We ran r²SCAN on Zn$_3$RhBa in C2/m, #12 and found that its volume is 21.8 Å³ per atom.